Simulation summary

## PrSmBr5 in #11
r2SCAN+rVV10 results
total magnetic moment without the 4f contribution: 0.00 μB per formula unit

## Tb6FeBi2 in P-62m
r2SCAN+rVV10 results
total magnetic moment without the 4f contribution: 0.00 μB per formula unit

## LiTb5Sn3 in #193
DFT (r2SCAN) results
total magnetic moment without the 4f contribution: 2.96 μB per formula unit
non-4f contribution to the magnetisation: 0.14 T
spin polarization P at E_F (%, excl. 4f moments): 30

## Ho6BiO12 in #148
DFT (r2SCAN) results
remark: 4f levels left out
total magnetic moment without the 4f contribution: 1 μB per formula unit
non-4f contribution to the magnetisation: 0.045 T
spin polarization P at E_F (%, excl. 4f moments): -100

## PrMnB4 in #55
DFT (r2SCAN) results
total magnetic moment without the 4f contribution: 0.00 μB per formula unit

## Pm3FeO6 in Cmc21
r2SCAN+U results
total magnetic moment without the 4f contribution: 5 μB per formula unit
non-4f contribution to the magnetisation: 0.40 T

## Dy3Fe2Si3 in #63
DFT (r2SCAN) results
total magnetic moment without the 4f contribution: 0.00 μB per formula unit

## Tb2Cu(SO4)2(OH)4 in P21/c
DFT (r2SCAN) results
total magnetic moment without the 4f contribution: 0.00 μB per formula unit